DFT results

## HfTi₂ (space group Cmcm)
r²SCAN results
formation energy: 0.04 eV/atom

## Cu₄NiSi₂S₇ (space group P1)
r²SCAN results
largest spin moment within a sphere: 1.25 μB

## Ti₂Ni₂Rh₂GaAl (space group P4̄m2)
r²SCAN results
formation energy: -0.76 eV/atom

## TiNb₁₄V (space group P4/mmm)
r²SCAN results
log moment slope with log volume: 2.53
hydrostatic bulk modulus: 165 GPa

## Na₃Sr (space group Immm)
r²SCAN results
remark: metallic, and in good metals electrons carry most of the heat
bulk over shear modulus: 1.97
longitudinal sound speed: 3.15 km/s
transverse sound speed: 1.73 km/s
mean sound speed: 1.93 km/s
Debye temperature: 164 K
minimum lattice thermal conductivity: 0.30 W/(m K)

## HfRhIrSn (space group F-43m)
r²SCAN results
reflectance (450 nm): 45 %
reflectance (550 nm): 42 %
reflectance (633 nm): 39 %
reflectance (650 nm): 38 %

## Hf2W4Al3C3 (space group C2/c)
r²SCAN results
volume: 13.9 Å³/atom

## Gd₂YNi₃Al₃ (space group Amm2)
r²SCAN results
volume: 18.2 Å³/atom

## Y₅InGe₂ (space group I4/mcm)
r²SCAN results
states at the Fermi level: 0.52 per eV per atom

## TiPdZn₂ (space group F4̄3m)
r²SCAN results
elastic constant (C11): 155 GPa
elastic constant (C12): 138 GPa
elastic constant (C44): 85.0 GPa

## Zr2CrPt9 (space group P4/mmm)
r²SCAN results
sizes of spin moments (with spin-orbit coupling, Cr): 3.35 μB
net spin moment (with spin-orbit coupling): 3.32 μB per formula unit

## Sc₃Ni₂RhSn₃ (space group P6̄2m)
r²SCAN results
quadrupole coupling size (Ni): 19.3 MHz
highest NQR line (Ni): 9.66 MHz
field gradient Vzz (Rh): 10.4 ×10²¹ V/m²
field gradient's asymmetry (Rh): 0.00
field gradient Vzz (Sn): 9.92 ×10²¹ V/m²
field gradient's asymmetry (Sn): 0.40

## Sr₃Rh₄Ga₂ (space group C2/m)
r²SCAN results
unscreened plasma energy of free electrons: 3.04 eV
least unscreened plasma energy over polarisations: 2.03 eV
lowest plasmon: 11.08 eV
plasmonic quality −ε1/ε2 at 633 nm: 0.04
sunlight absorbed by an opaque piece: 46 %
daylight through a 10 nm film: 31 %

## Ni7Al (space group Fm-3m)
r²SCAN results
interband ε2 (0.5 eV): 113
interband ε2 (0.75 eV): 64
interband ε2 (1 eV): 43
interband ε2 (1.25 eV): 32
interband ε2 (1.5 eV): 24
interband ε2 (2 eV): 17

## Ba2Au3Al4Ge (space group P-4m2)
r²SCAN results
resistivity times mean free path along worst axis: 51.8 ×10⁻¹⁶ Ω m²

## Fr2CrAs2 (space group Ibam)
HSE results
calculated gap of one spin: 2.46 eV

## ZrIr6Ga5 (space group Cmmm)
r²SCAN results
mean Bader charge (Zr): 1.81 e
mean Bader charge (Ir): -0.96 e
mean Bader charge (Ga): 0.79 e

## Mg₆Ir₅Cu (space group Cmmm)
r²SCAN results
electrons per atom (filled shells, Ir 5d): 8.6
band centre from the Fermi level (filled shells, Ir 5d): -1.97 eV
electrons per atom (filled shells, Cu 3d): 9.8
band centre from the Fermi level (filled shells, Cu 3d): -2.84 eV

## Sc2MgPd9 (space group P4/mmm)
r²SCAN results
resistivity times mean free path along worst axis: 14.5 ×10⁻¹⁶ Ω m²

## V₂NiPd (space group P4/mmm)
r²SCAN results
remark: With all its spins parallel, the crystal lies 33 meV per spin above this order in r2SCAN, which is far less than in the model. So its spins don't follow the model, and none of these values can be relied on
mean spins with what they induce (V): 1.8 μB

## YCo2RhB2 (space group Cmmm)
r²SCAN results
plasma frequency: 3.12 eV
rms Fermi velocity: 4.11 ×10⁵ m/s
resistivity times mean free path: 22.7 ×10⁻¹⁶ Ω m²
lowest plasma frequency: 2.18 eV
highest plasma frequency: 4.34 eV
resistivity times mean free path along best axis: 12.5 ×10⁻¹⁶ Ω m²

## Nb2Se3S (space group P3m1)
r²SCAN+rVV10 results
unscreened plasma energy of free electrons: 1.57 eV
least unscreened plasma energy over polarisations: 1.24 eV
lowest plasmon: 0.47 eV
width of clear window above plasmon: 0.50 eV
sunlight absorbed by an opaque piece: 66 %
daylight through a 10 nm film: 47 %

## Zr₆ZnGa₅ (space group Immm)
r²SCAN results
electrons per atom (filled shells, Ga 4p): 2.3
band centre from the Fermi level (filled shells, Ga 4p): -2.68 eV

## Na₄Rh₃IrS₈ (space group R3̄m), 193Ir Mössbauer spectrum
r²SCAN results
isomer shift against Ir metal (Ir): -0.84 mm/s

## TaCo₃ (space group I4/mmm)
r²SCAN results
formation energy: -0.05 eV/atom

## Sr₃Al₅ (space group P6₃/mmc)
r²SCAN results
colour CIELAB (L*): 79
colour CIELAB (a*): -1
colour CIELAB (b*): 1
colour CIELAB (C*): 1

## C₁₃H₁₄Cl₂N₂O₂RuS (space group P1̄)
r²SCAN+rVV10 results
electron mass (at 7° from a): 9.3 m_e
electron mass (at 9° from [111]): 15 m_e

## Sc3HfIn4 (space group Pmma)
r²SCAN results
sizes of spin moments (with spin-orbit coupling, Sc): 0.44 μB
sizes of spin moments (with spin-orbit coupling, Hf): 0.54 μB
net spin moment (with spin-orbit coupling): 2.49 μB per formula unit

## Ra4CaS5 (space group R-3m)
r²SCAN+rVV10 results
field gradient Vzz (Ca): 1.51 ×10²¹ V/m²
field gradient's asymmetry (Ca): 0.00
quadrupole coupling size (Ca): 1.49 MHz
highest NQR line (Ca): 0.320 MHz

## RbSrTaO₄ (space group P2₁/m)
r²SCAN shifted to the HSE06 gap results
refractive index at 589 nm (along b): 1.66
refractive index at 589 nm (nearly perpendicular to the ab plane): 1.68
refractive index at 589 nm (at 3° from a): 1.73

## Ba₂Ca₃Sb₄ (space group P2₁/c)
r²SCAN+rVV10 results
calculated least direct gap with spin-orbit coupling: 0.63 eV

## LaCuAu11 (space group C2/m)
r²SCAN results
colour CIELAB (L*): 82
colour CIELAB (a*): 2
colour CIELAB (b*): 10
colour CIELAB (C*): 10